Calculated properties

| Crystal | Symmetry | Case | Method | Remark | Result | experimental value |
|---|---|---|---|---|---|---|
| Sr3MgIn intermetallic | Cmcm, #63 | (001) face, 5.8 Å thick | GGA-PBEsol | - | DOS within ~0.2 eV of EF 0.925 states/eV per atom | - |
| Nb2VMo | F-43m | (110) surface, 4.5 Å film | WC | - | WF 4.0 eV | - |
| AuAl intermetallic | P4/nmm, #129 | (001) face, 5.3 Å thick | HSE | - | computed band-gap energy 0.0 eV | bulk AuAl (phase not stated): band gap = 0 eV (metallic, no gap) |
| HfZr5C5 (hafnium zirconium carbide) | P-1, #2 | - | r²SCAN | - | DOS within ~0.4 eV of EF 0.298 states/eV per atom | - |
| Cu3Au-type Ni3Mn | - | Mo substituting for Ni, x_Mo = 16.7% | GGA-PBEsol | doubtful | total spin magnetic moment of the cell 6.416 Bohr magnetons; largest on-site spin moment 2.586 Bohr magnetons | - |
| TaSiTe | P4/nmm | sheet, 3 layers | rVV10 | - | cleavage energy 0.5 J/m² | - |
| PbHf3O7 (lead hafnium oxide) | P21/m, #11 | - | AM05 | doubtful: it includes the strain energy of another functional's geometry | E_f -3.1 eV per atom | - |
| Al2GaPSb2 | Cm, #8 | - | DFT-LDA | - | hole effective mass (harmonic mean over directions) 0.160 m₀ | - |
| MgCd5Te6 (magnesium cadmium telluride) | R3, #146 | neutral Cd-site vacancy (site 3 of 3), 24-site supercell, all Δμ = 0 relative to the elemental phases | MACE-MPA-0 (machine-learned potential) | - | defect formation enthalpy ΔHf 1.9 eV | - |
| BaZnGa intermetallic | Pnma, #62 | neutral Ga-site vacancy, 24-site supercell | r²SCAN | - | DOS within ~0.4 eV of EF 0.553 states/eV per atom | - |
| Mg2ZnO3 | P42/mmc | In substituting for Zn, 1 in 4 | DFT-LDA | doubtful | total spin magnetic moment of the cell 0.000 Bohr magnetons; largest on-site spin moment 0.000 Bohr magnetons | - |
| Ba2Al intermetallic | C2/m, #12 | (110) face, 8.8 Å thick | DFT-LDA | doubtful: it includes the strain energy of another functional's geometry | surface formation energy 0.3 J/m² | - |
| Mg2Ag5Cu intermetallic | Pbam, #55 | - | vdW-DF3-opt2 | - | DOS within ~0.4 eV of EF 0.291 states/eV per atom | - |
| RuO2 (ruthenium oxide) | P42/mnm, #136 | (100) face, 8.9 Å thick | DFT-LDA | doubtful: it includes the strain energy of another functional's geometry | surface formation energy 2.0 J/m² | - |
| ordered MoSe0.5S1.5 | Pm, #6 | - | HSE06+D3 | - | average volume per atom 18 Å3/atom | - |
| TiIr2In intermetallic | P4/mmm, #123 | neutral Ti-site vacancy, 32-site supercell, all Δμ = 0 relative to the elemental phases | r²SCAN | - | defect formation enthalpy ΔHf 3.7 eV | - |
| Zr2HfS2Te4 | Cm, #8 | - | rVV10 | - | DOS within ~0.4 eV of EF 0.287 states/eV per atom | - |
| Zr5AgIn3 intermetallic | P63/mcm, #193 | neutral In-on-Ag antisite defect, 36-site supercell, all Δμ = 0 relative to the elemental phases | GGA-PBEsol | - | defect formation enthalpy ΔHf -0.7 eV | - |
| RuNbO4 | P-421m | (001) surface, 11.5 Å film | SCAN+rVV10 | doubtful: it includes the strain energy of another functional's geometry | surface formation energy 2.2 J/m² | - |
| TaAlB (tantalum aluminum boride) | Cmcm, #63 | (100) face, 8.2 Å thick | r²SCAN | - | WF 4.6 eV | - |
| LaPS | Pnma, #62 | Sb substituting for P, on 1 of 8 sublattice sites | r²SCAN | - | cell length a 5.755 Å; unit-cell parameter b 5.674 Å; length of lattice vector c 17.50 Å; ⟨d⟩ from the doped site to its 2 NNs 2.561 Å; per-atom volume change ΔV/V0 1.885 % | - |
| (11-20)-oriented FeBaO6I surface | P312, #149 | 7.9 Å thick | r²SCAN | not the ground state | total magnetic moment per atom 0.4 μ_B/atom | - |
| Pd4Pt2GeSi2 | P1, #1 | neutral Si-site vacancy (site 2 of 2), 27-site supercell, all Δμ = 0 relative to the elemental phases | r²SCAN | - | defect formation enthalpy ΔHf 2.7 eV | - |
| BaCu4Se3 (barium copper selenide) | Cmcm, #63 | - | HSE | - | computed largest eigenvalue gap in the neighborhood of the Fermi level 0.690 eV; computed highest occupied to lowest unoccupied eigenvalue gap 0.690 eV | - |
| Ir6SnGe | I-42m | - | PET-OMat-S (machine-learned potential) | - | average volume per atom 15 Å3/atom | - |
| ordered Ta0.25Nb0.75N | Amm2, #38 | - | r2SCAN50 | doubtful: the k-mesh, or the interpolation on it, may be too coarse | computed largest eigenvalue gap in the neighborhood of the Fermi level 1.657 eV; computed highest occupied to lowest unoccupied eigenvalue gap 1.657 eV | - |
| YCu2O4 (yttrium copper oxide) | C2/c, #15 | Cd substituting for Cu, on 1 of 8 sublattice sites | r²SCAN | - | cell length a 7.806 Å; unit-cell parameter b 9.625 Å; length of lattice vector c 5.622 Å; ⟨d⟩ from the doped site to its 4 NNs 2.188 Å; per-atom volume change ΔV/V0 2.840 % | - |
| AgZnVO4 (silver zinc vanadium oxide) | - | (100)-oriented film, ~8 Å thick | DFT-LDA | - | valence band maximum below the vacuum level 7.2 eV | - |
| Ti5SeS3 | Cm, #8 | - | TM | - | DOS within ~0.4 eV of EF 0.746 states/eV per atom | - |
| CaGeTe2 | R-3m | P substituting for Te, 1 in 14 | HSE | - | computed largest eigenvalue gap in the neighborhood of the Fermi level 2.021 eV; computed highest occupied to lowest unoccupied eigenvalue gap 0.000 eV | - |
| AgKCO3 | Pcca, #54 | neutral O self-interstitial, 24-site supercell, all Δμ = 0 relative to the elemental phases | WC | doubtful: it includes the strain energy of another functional's geometry | defect formation enthalpy ΔHf 1.6 eV | - |
| cubic ReO3 | Pm-3m, #221 | Br substituting for O, on 1 of 24 sublattice sites | DFT-LDA | - | DOS within ~0.4 eV of EF 0.257 states/eV per atom | - |